Simulation summary

We ran r2SCAN meta-GGA on an O atom (bonded to 1 Ga and 2 Zn; 3.55 Å from the defect) at an O vacancy holding one H (charge -1; as H on metal; the missing O was bonded to 1 In and 2 Zn; nearest metals Zn at 1.6 Å, Zn at 1.9 Å, In at 2.0 Å, Zn at 3.0 Å and Zn at 3.1 Å) in amorphous InGaZnO_x (In/Ga/Zn molar ratio 1/1/2) (remark: not checked against measurements; a learned potential made the glass; it may ionize in a larger cell; metals trap two of the electrons, and in HSE06 such forms are almost never as stable as charge +1; without the cell's charged background, about 0.2 eV higher per unit of positive charge; with the core hole its sign may differ) and found that its initial-state ΔBE(O 1s) vs. the O mean in the defect-free film is -0.22 eV and its initial-state O 1s core-level binding energy shift relative to the same atom in the defect-free structure is -0.19 eV. When nitrogen replacing one titanium atom 0.6 Å below the C54 TiSi2(131) surface terminated by silicon and titanium (lattice parameters a < b < c, N moves off the lattice site on relaxation) is calculated with r²SCAN+rVV10 on rescaled rev-vdW-DF2 geometries (remark: the same calculation in rev-vdW-DF2 missed its lab check on pure metals; metastable, as the impurity lies lower away from the site), the formation energy of substitutional N at the Ti site relative to NH3(g) − 3/2 H2(g) and Ti(s) is 2.93 eV and the E_seg (vs. equivalent site 4.6 Å deep, negative when this site is preferred) is -1.60 eV.